Simulation summary

Compound; Space group; System; Method; Remark; Principal value of A(²⁵Mg) with the lowest magnitude [MHz]; ²⁵Mg HFC principal component A_ii (middle in magnitude) [MHz]; Largest-magnitude principal value of the ²⁵Mg hyperfine tensor [MHz]
MgO; Fm-3m; N on O's site next to N on O's site, charge -1, spin 1/2, about D2h symmetry, nucleus: Mg with 1 N at 2.09 Å and 5 O at 2.12 to 2.14 Å, 2.09 Å from the atom with the most spin, mean of 4 alike; HSE06 hybrid DFT; the isotropic part lacks core polarization; 1.95; 2.20; 2.38
InGaZnO4; P2/m; Li on Zn's site next to Mg on Zn's site, Ga and Zn ordered in rows, charge 0, spin 1/2, about C1 symmetry, nucleus: Mg with 5 O at 1.97 to 2.17 Å, part of the defect, 4.1 Å from the atom with the most spin; HSE06 hybrid DFT; the isotropic part lacks core polarization; 0.01; 0.20; 0.23
β-Si3N4; P63/m; Mg on Si's site next to P on Si's site, charge 0, spin 1/2, about C1 symmetry, nucleus: Mg with 4 N at 1.92 to 2.00 Å, part of the defect, 2.0 Å from the atom with the most spin; HSE06 hybrid DFT; the isotropic part lacks core polarization; 2.54; 3.00; 3.13
monoclinic HfO2; P21/c; C on O's site next to Mg on Hf's site, charge -1, spin 1/2, on the O site with 3 Hf at a mean 2.08 Å, about C1 symmetry, nucleus: Mg with 6 O at 2.10 to 2.30 Å and 1 C at 2.34 Å, part of the defect, 2.34 Å from the atom with the most spin; HSE06 hybrid DFT; "this charge is never the stable one; the isotropic part lacks core polarization"; -0.24; -0.39; -1.48